Calculations on GaAl₂AsN₄ (I4̄2m) with AM05 yield a volume of 12.0 Å³/atom.
Calculations on B₂NP (Amm2) (-1.5% [100] uniaxial strain) with PBE+D3(BJ) yield a volume of 10.4 Å³/atom.
With GFN1-xTB (tight binding), we obtain for ordered Ge₀.₅Si₀.₅C (R3m) (+2.4% (0001) biaxial strain) a hole mass (harmonic mean over directions) of 0.439 m_e, an energy relative to the unstrained cell of 16.97 meV/atom and a mean in-plane stress, positive in tension of 8.898 GPa.
Calculations on W₅Ti₃ (R32) with EAM (force field) yield a shear modulus (Hill average) of 77.25 GPa, a Young's modulus (Hill average) of 205.1 GPa, an elastic constant C11 of 289.1 GPa, an elastic constant C12 of 130.4 GPa, an elastic constant C13 of 165.9 GPa and an elastic constant C33 of 282.6 GPa.